Simulation summary

Within DD-r2SCAN, the Vac_{N}-Fe_{Ga} complex in GaN (gallium mononitride) (net spin 5 μB at charge +3 and 4 μB at charge +2, in a metastable form at charge +3) is found to have a generalized coordinate change ΔQ, charge states +3/+2 of 2.04 amu^½ Å and a largest single-atom relaxation between charge states +3 and +2 of 0.12 Å. Within DFT-HSE06, Sb on Si's site next to a vacancy of Si in zinc-blende SiGe (F-43m) (an ordered alloy, net spin 1 μB at charge 0 and 2 μB at charge -1) (remark: the same atoms are lower as another defect; the spin is unsure) is found to have a generalized coordinate change ΔQ, charge states 0/-1 of 2.52 amu^½ Å and a largest single-atom relaxation between charge states 0 and -1 of 0.15 Å. interstitial O near the Si(111)/SiO2 interface (6.2 Å into the amorphous SiO2 from interface 1, bonded to 2 Si at charge 0, bonded to 2 Si at charge -2) was studied in DFT-HSE06 (remark: one site in one model; includes a wider rearrangement of the stack; the defect moves or rebonds away from this site; not converged with the cell's size; its depth differs with its charge; this method missed its lab check; includes rebonding), where its offset ΔQ of the potential energy minima in the configuration coordinate diagram, 0/-2 equals 26.8 amu^½ Å. Within DD-r2SCAN, the F_{i}-Hf_{Si} complex in α-quartz silicon(IV) oxide (net spin 1 μB at charge 0 and 0 μB at charge -1, in a metastable form at charge -1) is found to have a generalized coordinate change ΔQ, charge states 0/-1 of 3.57 amu^½ Å and a largest single-atom relaxation between charge states 0 and -1 of 0.25 Å. Within HISS, C on Si's site next to Ti on Si's site in beta-Si3N4 (P63/m) (net spin 1 μB at charge +1 and 0 μB at charge 0, in a metastable form at charge +1) is found to have a generalized coordinate change ΔQ, charge states +1/0 of 1.26 amu^½ Å and a largest single-atom relaxation between charge states +1 and 0 of 0.11 Å. A vacancy of Cd in zinc-blende CdTe (F-43m) (net spin 0 μB at charge 0 and 1 μB at charge -1) was studied in DFT-r2SCAN (remark: the spin is unsure; one charge is never the lowest (negative U)), where its generalized coordinate change ΔQ, charge states 0/-1 equals 18.66 amu^½ Å and its largest single-atom relaxation between charge states 0 and -1 equals 0.77 Å. Within HISS, the Mn_{i}-Au_{Si} complex in Si (elemental silicon) (net spin 3 μB at charge +1 and 4 μB at charge 0) (remark: may be a broken-symmetry spin state) is found to have a generalized coordinate change ΔQ, charge states +1/0 of 1.53 amu^½ Å and a largest single-atom relaxation between charge states +1 and 0 of 0.08 Å. Within DD-r2SCAN, the Vac_{O}-Sr_{Hf} complex in monoclinic hafnium dioxide (on the O site with 3 Hf neighbours at a mean 2.08 Å, net spin 0 μB at charge 0 and 1 μB at charge -1) is found to have a generalized coordinate change ΔQ, charge states 0/-1 of 3.58 amu^½ Å and a largest single-atom relaxation between charge states 0 and -1 of 0.34 Å.